Calculated properties

1. fifth transition state in the aqueous cleavage of the Si-N bond of Si(NH2)2F-NHSiH3 (a cluster model of silicon nitride) by HF with acetic acid, 3 further explicit waters, etchant at 1 mol/L, its parts already together, associative path; at this point: H transfer: B3LYP-D4/C-PCM Si-N bond distance (bond to the leaving group) 1.859 Å, imaginary frequency (absolute value) 663 cm-1
2. clean Ru(0001), reaction Hf(NMe2)4 → Hf(NMe2)3* + NMe2* (Hf(NMe2)4 = tetrakis(dimethylamido)hafnium) at a full inhibitor layer of butanethiol (bound by BuSH → C4H9S* + ½ H2; 5.7 per nm²), less one molecule per cell,, 1.57 nm² periodic slab, gas held at 10 Pa: transition-state theory on optB88-vdW//r2SCAN+rVV10 (remark: not checked against measurements; from a constrained structure, not a true saddle; with estimated vibrations) log10 of the rate constant from the adsorbed state in s⁻¹ at 250 °C -39.2
3. amorphous WO3 with 4.1 OH per nm² (a model of tungsten's native oxide), reaction O-H* + MoCp2H2 → O-MoH2(C5H5)* + CpH (MoCp2H2 = bis(cyclopentadienyl)dihydridomolybdenum), 1.46 nm² cell: r2SCAN+rVV10 (remark: this method missed its lab check on barriers; one patch of a glass that a learned potential made) reaction barrier from the adsorbed state 0.96 eV, apparent activation energy relative to the separated reactants -0.39 eV
4. H-transfer step from adsorbed CH2CH to the Ir(211) surface, CH2CH* → CH2C* + H*: optB88-vdW//rev-vdW-DF2 (remark: not checked against measurements) reaction energy with each species adsorbed separately -0.08 eV